[DFT-PBEsol] ZrO2 (polar orthorhombic, No. 29) doped with Y on 3.12% of cation sites and Cl on 1.56% of anion sites, relaxed lattice parameters and positions (zero stress), one Zr31YO63Cl SQS, no configurational averaging (remark: not checked against measurements): bulk modulus (Voigt–Reuss–Hill average) = 198 GPa, shear modulus (Voigt–Reuss–Hill average) = 100 GPa
[DD-r2SCAN] rutile SnO2, zinc at the tin position (Zn_Sn), spin state with total moment 2 μB for defect charge 0 and 1 μB for defect charge -1 (remark: the same atoms are lower as another defect): ΔQ (0/-1) = 3.41 amu^½ Å, largest shift in atomic position between the relaxed 0 and -1 charge states = 0.19 Å
[collision-limit rate theory on PW6B95-D3(BJ)//ωB97X-D3(BJ)] homogeneous gas-phase protolytic reaction between Hf(NH2)3I and NH3 producing Hf(NH2)4 and HI (remark: the same calculation in ωB97M-V missed its lab check on rates; no saddle was found, and the real rate may be far lower): common logarithm of an upper bound on the second-order rate coefficient in cm³ molecule⁻¹ s⁻¹ at 100 °C in the infinite-pressure limit = -23.6, common logarithm of an upper bound on the second-order rate coefficient in cm³ molecule⁻¹ s⁻¹ at 200 °C in the infinite-pressure limit = -20.4, common logarithm of an upper bound on the second-order rate coefficient in cm³ molecule⁻¹ s⁻¹ at 300 °C in the infinite-pressure limit = -18.3, common logarithm of an upper bound on the second-order rate coefficient in cm³ molecule⁻¹ s⁻¹ at 400 °C in the infinite-pressure limit = -16.9
[DFT-PBEsol] SiO2(101) (α-cristobalite, 4.9 single silanols/nm²), band of the bend of OH bonded to Si (mixed with the Si-O stretch of OH bonded to Si; motion of the slab's own bonds; the higher in wavenumber of 2 such; 2 modes per cell) at the reacting site before the step O-SiMe3* + ZrCl4 → O-ZrCl3* + SiMe3Cl (earlier: SiMe3(NMe2) binds at O-H and loses NMe2 as HNMe2), 1.6 nm² supercell (remark: not checked against measurements): IR intensity per cell with the field normal to the surface = 11 km/mol